Simulation summary

1. triclinic C₁₁H₁₃N₅ (P-1): HSE06 hybrid DFT calculated VBM–CBM gap 5.24 eV
2. monoclinic Fr₂SbF₈ (C2/m): HSE06 hybrid DFT calculated VBM–CBM gap 4.22 eV
3. monoclinic Eu(BF₄)₂ (C2/m): HSE06 hybrid DFT calculated VBM–CBM gap 4.75 eV
4. tetragonal Mg₂AuAlSe₄ (I-42m): HSE06 hybrid DFT calculated VBM–CBM gap 2.25 eV
5. tetragonal Ho₂MgGe₂ (P4/mbm): HSE06 hybrid DFT (remark: 4f levels left out) calculated VBM–CBM gap 0.00 eV
6. KLi2PaBr8 (C2/m): HSE06 hybrid DFT calculated VBM–CBM gap 2.60 eV
7. monoclinic Au₆In₂Sn (C2/m): r2SCAN meta-GGA calculated VBM–CBM gap 0.00 eV
8. Na2HBO2 (Cmcm): HSE06 hybrid DFT calculated VBM–CBM gap 6.18 eV